Hf3GeO8 [P2/m] (pressure: 3 GPa) was studied in DFT-PBEsol, where its m_e* equals 0.54 m0.